PBEsol run on monoclinic IrBi2 (P2_1/c) finished: mean distance from the Bi site to its 4 nearest neighbours = 2.814 Å